| formula | space group | system | theory | remark | surface energy [J/m²] |
|---|---|---|---|---|---|
| Zr₂TiNbN₄(110) surface | P4mm, tetragonal | 4.4 Å thin film | vdW-DF3-opt2 | doubtful: it includes the strain energy of another functional's geometry | 1.6 |
| NiCu₃(112̄0) surface | P6̄m2, hexagonal | 6.2 Å thin film | EAM (force field) | - | 2.4 |
| Co₅Pd(110) surface | P4/mmm, tetragonal | 7.2 Å thin film | MS-B86bl | doubtful: it includes the strain energy of another functional's geometry | 2.1 |
| Zr₁₀Ga₆N(101̄1) surface | P3̄1m, trigonal | 8.7 Å thin film | MACE-MPA-0 (machine-learned potential) | - | 1.7 |
| Sr₂PdZn(112̄0) surface | R3m, rhombohedral | 4.4 Å thin film | DFT (r2SCAN) | - | 0.6 |
| IrBiP(010) surface | P2₁/c, monoclinic | 9.4 Å thin film | DFT (PBEsol) | - | 1.2 |
| Ni₄AgAl₅(110) surface | P4/mmm, tetragonal | 6.1 Å thin film | MACE-MPA-0 (machine-learned potential) | - | 1.4 |
| RbBeCl3 | Cmc21 | (010) surface, 6.9 Å film | hybrid DFT (HSE06) | - | 0.1 |